Calculated properties

FeCo4Cu3 (space group Pmmm), +3% (100) biaxial strain
functional: PBEsol+SOC
N(E) within ~0.2 eV of EF: 0.991 states/eV per atom
largest local spin magnetic moment μ_spin: 2.607 μ_B
largest absolute orbital contribution to an atom's magnetic moment: 0.095 μ_B

Cu6SiGe (space group Pmm2), -1% uniaxial strain along [100]
functional: MACE-MPA-0 (machine-learned potential)
energy relative to the unstrained structure: 0.464 meV/atom
longitudinal stress in uniaxial tension (+) or compression (−): -1.195 GPa

SnTe2 (space group Pa-3), +1.5% biaxial strain in the (111) plane
functional: PBEsol
computed E_gap: 0.00 eV

SrPtO3 (space group Imma)
functional: r2SCAN
remark: doubtful
electron effective mass: 2.04 m₀

NbAu2 (space group P6/mmm)
functional: OFR2
formation energy per atom: -0.18 eV/atom

CaO4 (space group P2/m)
functional: LDA
N(E) within ~0.2 eV of EF: 0.876 states/eV per atom

Hg3Sn3Se4Te2 (space group C2/m)
functional: PET-OMAD-S (machine-learned potential)
isotropic shear modulus μ (Hill approximation): 19.70 GPa
isotropic Young's modulus in the Voigt–Reuss–Hill (VRH) scheme: 52.93 GPa
Poisson's ratio νH in the Hill approximation: 0.343
speed of sound (longitudinal, polycrystalline): 3.177 km s⁻¹
polycrystalline shear wave velocity: 1.552 km s⁻¹
Debye temperature derived from elastic moduli: 175.5 K

Hf2ZrNbO8 (space group P-42m)
functional: MACE-MPA-0 (machine-learned potential)
single-crystal elastic constant C44: 18.09 GPa
Poisson's ratio νH in the Hill approximation: 0.420
speed of sound (longitudinal, polycrystalline): 5.771 km s⁻¹
polycrystalline shear wave velocity: 2.139 km s⁻¹
Debye temperature derived from elastic moduli: 322.5 K

WPt2Se3Te3 (space group Cm), under 4 GPa
functional: MGGAC
computed E_gap: 0.00 eV

Cs2SnCl4I2 (space group I4/mmm)
functional: HSE06
strong-absorption edge at α = 10 × 10⁴ cm⁻¹: 3.584 eV
R at 589 nm: 9.726 %
refractive index n (λ = 589 nm): 1.906
k at 589 nm: 0.000
refractive index n (λ = 193 nm): 2.286
k at 193 nm: 0.641

Y3SbO6 (space group R-3)
functional: AM05
remark: doubtful: it includes the strain energy of another functional's geometry
formation energy per atom: -2.88 eV/atom

ordered Ba0.5Ca0.5Rh2In (space group P2/m)
functional: PBEsol
N(E) within ~0.2 eV of EF: 0.743 states/eV per atom